Formula & Case & Theory & Remark & Minimum bond length d(Ge–Se) for Ge in 5-fold coordination [Å] & Longest Ge–Se bond length (5-fold coordinated Ge) [Å] & Minimum bond length d(Si–Se) for Si in 5-fold coordination [Å] & Longest Si–Se bond length (5-fold coordinated Si) [Å] \\
\hline
monolayer SiGeSe$_{2}$ in the SnS structure, Si and Se on top, Ge and Se at the bottom & relaxed from a polar start & r2SCAN+rVV10 & not checked against measurements; another form is lower than the polar one & 2.53 & 3.53 & 2.45 & 3.61 \\